## Sc$_{4}$Se$_{3}$Si in #139, +1% uniaxial strain along [100]
PET-OMAD-S (machine-learned potential) results
min. optical phonon freq. at Γ (imag. as negative): 89.82 cm^-1

## AlBCu$_{2}$Se$_{4}$ in #82, -1.5% uniaxial strain along [001]
PET-MAD-S 1.6 (machine-learned potential) results
min. optical phonon freq. at Γ (imag. as negative): 67.68 cm^-1

## rhombohedral perovskite KNbO$_{3}$, -0.5% biaxial strain in the (10-10) plane
r2SCAN results
min. optical phonon freq. at Γ (imag. as negative): 187.4 cm^-1

## SrCa2PbTeSe3 in Pm
HSE06 results
min. optical phonon freq. at Γ (imag. as negative): 34.60 cm^-1

## AlPtV in #216
r2SCAN results
min. optical phonon freq. at Γ (imag. as negative): 229.9 cm^-1

## RhSr$_{2}$Zn in #160
MACE-MPA-0 (machine-learned potential) results
min. optical phonon freq. at Γ (imag. as negative): 70.21 cm^-1

## SrPdH4 in Immm, +4.5% shear strain between [001] and [100]
HSE06 results
min. optical phonon freq. at Γ (imag. as negative): 101.0 cm^-1

## FeCo2Pd in P4mm
r2SCAN results
remark: doubtful: it relaxed to a cell whose proportions differ from the given one's by over 8%
min. optical phonon freq. at Γ (imag. as negative): 113.3 cm^-1

## Cu2ZnSnSe4 in I-42m, +2% biaxial strain in the (110) plane
PET-OMAD-S (machine-learned potential) results
min. optical phonon freq. at Γ (imag. as negative): 59.90 cm^-1

## Na2CsNbO4 in I-42m, on the lattice of Na2TlNbO4
r2SCAN+D3(BJ) results
min. optical phonon freq. at Γ (imag. as negative): 89.66 cm^-1
one-third of the trace of the high-frequency dielectric tensor: 2.993
isotropically averaged refractive index n(λ → ∞): 1.730
extraordinary minus ordinary refractive index: 0.024

## half-Heusler GaPtTa
PBEsol results
min. optical phonon freq. at Γ (imag. as negative): 174.8 cm^-1
extraordinary minus ordinary refractive index: 0.000

## GaIrMo$_{4}$Nb$_{2}$ in #6
PBEsol results
min. optical phonon freq. at Γ (imag. as negative): 91.05 cm^-1

## Mo$_{2}$SSe$_{2}$Te in #6, -1% biaxial strain in the (001) plane
rVV10 results
min. optical phonon freq. at Γ (imag. as negative): 101.0 cm^-1

## GeSi$_{4}$Sn$_{3}$ in #8, -3% uniaxial strain along [100]
PBEsol results
min. optical phonon freq. at Γ (imag. as negative): 47.52 cm^-1

## BaCuIrZn in #160
PBEsol results
min. optical phonon freq. at Γ (imag. as negative): 45.77 cm^-1

## C$_{4}$GeSi$_{3}$Zr$_{2}$ in #119
r2SCAN results
min. optical phonon freq. at Γ (imag. as negative): 66.56 cm^-1